DFT results

PBE run on hexagonal Ca3ZnO4 in P-6m2, No. 187 finished: bulk modulus = 89 GPa
LDA run on In2PAs in P3m1 finished: bulk modulus = 61 GPa
PBE run on cubic Al4PN3 in P-43m, No. 215 finished: bulk modulus = 149 GPa
PBE run on orthorhombic YSc2N3 in Immm, No. 71 finished: bulk modulus = 181 GPa
PBEsol run on rock-salt GeS in Fm-3m, at 2 GPa finished: bulk modulus = 81 GPa [observed: GeS (alpha-SnS type, Pnma) at ambient pressure: bulk modulus 40.7 GPa]
PBEsol run on In2AlN3 in Immm, on the lattice of Sc2AlN3 finished: bulk modulus = 288 GPa
PBE+D3(BJ) run on ReSSe in P-3m1 finished: bulk modulus = 54 GPa
PET-OMAD-S (machine-learned potential) run on Ba2Sb in Pnma finished: bulk modulus = 24 GPa